We ran DFT-r2SCAN on a Zn atom (bonded to 3 O; to 4 O without the defect; 2.74 Å from the defect) at an O vacancy with one H 2.7 Å away (charge -1; as H on metal; the missing O was bonded to 4 Zn; the metals nearest to the vacant site are Zn at 1.6 Å, Zn at 1.7 Å, Zn at 1.7 Å, Zn at 2.8 Å and Zn at 3.1 Å) in amorphous In-Zn-O with In:Zn = 1:5 (remark: such values missed their lab check; a learned potential made the glass; metals trap two of the electrons, and in HSE06 such forms are almost never as stable as charge +1) and found that its nuclear quadrupole coupling constant C_Q of ⁶⁷Zn is 53.4 MHz and its η<sub>Q</sub> is 0.15. We ran DFT-r2SCAN on a Zn atom (bonded to 4 O; 2.77 Å from the defect) at an O vacancy with one H 2.5 Å away (charge +1; as H on metal; the missing O was bonded to 3 Ga; the metals nearest to the vacant site are Ga at 1.8 Å, Ga at 2.2 Å, Ga at 2.3 Å, Zn at 2.8 Å and Ga at 3.1 Å) in amorphous In-Ga-Zn oxide (In:Ga:Zn = 1:4:1) (remark: such values missed their lab check; a learned potential made the glass) and found that its nuclear quadrupole coupling constant C_Q of ⁶⁷Zn is 26.6 MHz and its η<sub>Q</sub> is 0.31. When a Zn atom (bonded to 4 O; 3.91 Å from the defect) at an O vacancy with one H 2.6 Å away (charge -1; as H on metal; the missing O was bonded to 3 In and 1 Zn; the metals nearest to the vacant site are In at 1.8 Å, Zn at 2.3 Å, In at 2.3 Å, In at 2.6 Å and Zn at 2.8 Å) in a-InGaZnO (In:Ga:Zn = 2:1:3) is calculated with LAK on r²SCAN geometries (remark: such values missed their lab check; a learned potential made the glass; it may ionize in a larger cell; metals trap two of the electrons, and in HSE06 such forms are almost never as stable as charge +1), the nuclear quadrupole coupling constant C_Q of ⁶⁷Zn is -16.2 MHz. When a Zn atom (bonded to 4 O at 1.91 to 2.06 Å) in amorphous Ga-Zn-O with Ga:Zn = 1:5 (quenched structure 5, no defects) is calculated with r²SCAN with semicore states (remark: such values missed their lab check; a learned potential made the glass), the nuclear quadrupole coupling constant C_Q of ⁶⁷Zn is -21.8 MHz. We ran LAK on r²SCAN geometries on a Zn atom (bonded to 4 O at 1.88 to 2.39 Å) in a-InGaZnO (In:Ga:Zn = 1:1:2) (quenched structure 7, no defects) (remark: such values missed their lab check; a learned potential made the glass) and found that its nuclear quadrupole coupling constant C_Q of ⁶⁷Zn is 55.9 MHz. When a Zn atom (bonded to 4 O; 3.76 Å from the defect) at an O vacancy (charge +2; the missing O was bonded to 2 Ga and 1 Zn; nearest metals Ga at 2.7 Å, Ga at 3.2 Å, Ga at 3.3 Å, Zn at 3.4 Å and Ga at 3.5 Å) in amorphous Ga-Zn-O with Ga:Zn = 1:1 is calculated with DFT-r2SCAN (remark: such values missed their lab check; a learned potential made the glass; includes a lasting rearrangement of the glass), the nuclear quadrupole coupling constant C_Q of ⁶⁷Zn is 17.2 MHz and the η<sub>Q</sub> is 0.40. When a Zn atom (bonded to 4 O at 1.89 to 2.00 Å) in amorphous In-Zn-O with In:Zn = 1:1 (quenched structure 7, no defects) is calculated with r²SCAN with semicore states (remark: such values missed their lab check; a learned potential made the glass), the nuclear quadrupole coupling constant C_Q of ⁶⁷Zn is -21.9 MHz. We ran r²SCAN with semicore states on a Zn atom (bonded to 4 O at 1.91 to 2.07 Å) in amorphous In-Ga-Zn oxide (In:Ga:Zn = 1:2:1) (defect-free, quenched sample 8) (remark: such values missed their lab check; a learned potential made the glass) and found that its nuclear quadrupole coupling constant C_Q of ⁶⁷Zn is 25.9 MHz.